NiPd5Al6 (Immm) by r²SCAN -> width of the hyperbolic frequency range 0.00 eV, mean imaginary dielectric constant ε₂ due to interband transitions at wavelengths of 800 to 2500 nm 5.7
LaMg3Ni (P21/m) by r²SCAN -> width of the hyperbolic frequency range 0.00 eV, mean imaginary dielectric constant ε₂ due to interband transitions at wavelengths of 800 to 2500 nm 52
MgPd2Sb (P4/mmm) by r²SCAN -> width of the hyperbolic frequency range 0.00 eV, mean imaginary dielectric constant ε₂ due to interband transitions at wavelengths of 800 to 2500 nm 20
Sr2Mg3Au2 (C2/m) by r²SCAN -> width of the hyperbolic frequency range 0.00 eV, mean imaginary dielectric constant ε₂ due to interband transitions at wavelengths of 800 to 2500 nm 41
NiPtBi4 (P2/m) by r²SCAN+rVV10 -> width of the hyperbolic frequency range 0.00 eV, mean imaginary dielectric constant ε₂ due to interband transitions at wavelengths of 800 to 2500 nm 39
TiNiAl (P-62m) by r²SCAN -> width of the hyperbolic frequency range 0.13 eV, mean imaginary dielectric constant ε₂ due to interband transitions at wavelengths of 800 to 2500 nm 38
CuSn2SeS3 (R-3m) by r²SCAN -> width of the hyperbolic frequency range 0.00 eV, mean imaginary dielectric constant ε₂ due to interband transitions at wavelengths of 800 to 2500 nm 1.7
Y6Pd5Cu (Cmmm) by r²SCAN -> width of the hyperbolic frequency range 0.00 eV, mean imaginary dielectric constant ε₂ due to interband transitions at wavelengths of 800 to 2500 nm 10
Ca3Ni3Zn8 (Immm) by r²SCAN -> width of the hyperbolic frequency range 0.00 eV, mean imaginary dielectric constant ε₂ due to interband transitions at wavelengths of 800 to 2500 nm 42
AgZn8Ga2 (C2/m) by r²SCAN -> width of the hyperbolic frequency range 0.00 eV, mean imaginary dielectric constant ε₂ due to interband transitions at wavelengths of 800 to 2500 nm 84
Zr3Ag2Zn (P4/mmm) by r²SCAN -> width of the hyperbolic frequency range 0.00 eV, mean imaginary dielectric constant ε₂ due to interband transitions at wavelengths of 800 to 2500 nm 42
AgAuP4 (Cmmm) by r²SCAN -> width of the hyperbolic frequency range 0.00 eV, mean imaginary dielectric constant ε₂ due to interband transitions at wavelengths of 800 to 2500 nm 18
Nb3Mo2 (I4/mmm) by r²SCAN -> width of the hyperbolic frequency range 0.00 eV, mean imaginary dielectric constant ε₂ due to interband transitions at wavelengths of 800 to 2500 nm 35
CaY2Ni4In2 (C2/m) by r²SCAN -> width of the hyperbolic frequency range 0.00 eV, mean imaginary dielectric constant ε₂ due to interband transitions at wavelengths of 800 to 2500 nm 37
HfZrAuN (Cmcm) by r²SCAN -> width of the hyperbolic frequency range 0.00 eV, mean imaginary dielectric constant ε₂ due to interband transitions at wavelengths of 800 to 2500 nm 31
Sr2Pt4In3Ge (P-4m2) by r²SCAN -> width of the hyperbolic frequency range 0.00 eV, mean imaginary dielectric constant ε₂ due to interband transitions at wavelengths of 800 to 2500 nm 40
D023 MgAg3 (I4/mmm) by r²SCAN -> width of the hyperbolic frequency range 0.00 eV, mean imaginary dielectric constant ε₂ due to interband transitions at wavelengths of 800 to 2500 nm 36
RhIn6Ge2 (P-62m) by r²SCAN -> width of the hyperbolic frequency range 0.00 eV, mean imaginary dielectric constant ε₂ due to interband transitions at wavelengths of 800 to 2500 nm 66
InGaSn (Fmmm) by r²SCAN -> width of the hyperbolic frequency range 0.00 eV, mean imaginary dielectric constant ε₂ due to interband transitions at wavelengths of 800 to 2500 nm 93
La2Sn3 (P4/mbm) by r²SCAN -> width of the hyperbolic frequency range 0.00 eV, mean imaginary dielectric constant ε₂ due to interband transitions at wavelengths of 800 to 2500 nm 37
La3PdAu2 (Cmmm) by r²SCAN -> width of the hyperbolic frequency range 0.00 eV, mean imaginary dielectric constant ε₂ due to interband transitions at wavelengths of 800 to 2500 nm 19
Mg4PdPt2Au (R-3m) by r²SCAN -> width of the hyperbolic frequency range 0.00 eV, mean imaginary dielectric constant ε₂ due to interband transitions at wavelengths of 800 to 2500 nm 30
Ca3IrCu (Pmmn) by r²SCAN -> width of the hyperbolic frequency range 0.00 eV, mean imaginary dielectric constant ε₂ due to interband transitions at wavelengths of 800 to 2500 nm 29
La2Al2I (P63/mmc) by r²SCAN+rVV10 -> width of the hyperbolic frequency range 0.13 eV, mean imaginary dielectric constant ε₂ due to interband transitions at wavelengths of 800 to 2500 nm 18
BaAuIn2Sn (I4mm) by r²SCAN -> width of the hyperbolic frequency range 0.04 eV, mean imaginary dielectric constant ε₂ due to interband transitions at wavelengths of 800 to 2500 nm 19
Ta4Nb3Sn (P4/mmm) by r²SCAN -> width of the hyperbolic frequency range 0.00 eV, mean imaginary dielectric constant ε₂ due to interband transitions at wavelengths of 800 to 2500 nm 44
SrMgPd5P2 (P4/mmm) by r²SCAN -> width of the hyperbolic frequency range 0.00 eV, mean imaginary dielectric constant ε₂ due to interband transitions at wavelengths of 800 to 2500 nm 40
Sr4Cu2Au5 (P2/m) by r²SCAN -> width of the hyperbolic frequency range 0.00 eV, mean imaginary dielectric constant ε₂ due to interband transitions at wavelengths of 800 to 2500 nm 24
Nb2RhZn (Pmmm) by r²SCAN -> width of the hyperbolic frequency range 0.00 eV, mean imaginary dielectric constant ε₂ due to interband transitions at wavelengths of 800 to 2500 nm 39
RhSnS3 (P21/m) by r²SCAN+rVV10 -> width of the hyperbolic frequency range 0.09 eV, mean imaginary dielectric constant ε₂ due to interband transitions at wavelengths of 800 to 2500 nm 11
YAg6Al4 (P-6m2) by r²SCAN -> width of the hyperbolic frequency range 0.00 eV, mean imaginary dielectric constant ε₂ due to interband transitions at wavelengths of 800 to 2500 nm 40
Ti2Ni2Zn3 (R-3m) by r²SCAN -> width of the hyperbolic frequency range 0.00 eV, mean imaginary dielectric constant ε₂ due to interband transitions at wavelengths of 800 to 2500 nm 35